BiNaS₂ (C2/c); r²SCAN+rVV10; E_form: -0.87 eV per atom
Na2Ni2Mo3O12 (P-1); r²SCAN+U; net spin moment: 0.00 μ_B/atom